Calculated properties

Compound; Symmetry; Functional; Result
LaY₃Co; C2/m, #12; DFT (r2SCAN); "electrons per atom (filled shells, La 5d) 2.5; band centre from the Fermi level (filled shells, La 5d) -1.45 eV; electrons per atom (filled shells, La 4f) 0.2; band centre from the Fermi level (filled shells, La 4f) -1.44 eV; electrons per atom (filled shells, Y 4d) 2.0; band centre from the Fermi level (filled shells, Y 4d) -1.22 eV"
Sr₂RhPd₃In₄; P-4m2, #115; DFT (r2SCAN); "electrons per atom (filled shells, Rh 4d) 8.6; band centre from the Fermi level (filled shells, Rh 4d) -2.00 eV; electrons per atom (filled shells, Pd 4d) 9.4; band centre from the Fermi level (filled shells, Pd 4d) -3.14 eV; electrons per atom (filled shells, In 5s) 1.3; band centre from the Fermi level (filled shells, In 5s) -5.72 eV"
CuAlTeO₆; P4₂nm, #102; DFT (r2SCAN); "electrons per atom (filled shells, Te 5p) 1.3; band centre from the valence band top (filled shells, Te 5p) -6.07 eV; electrons per atom (filled shells, O 2p) 5.1; band centre from the valence band top (filled shells, O 2p) -3.19 eV"
ZnPtSbO₆; P-31c, #163; DFT (r2SCAN); "electrons per atom (filled shells, Zn 3d) 9.9; band centre from the Fermi level (filled shells, Zn 3d) -4.59 eV; electrons per atom (filled shells, Pt 5d) 7.4; band centre from the Fermi level (filled shells, Pt 5d) -4.22 eV; electrons per atom (filled shells, Sb 5s) 0.7; band centre from the Fermi level (filled shells, Sb 5s) -8.17 eV"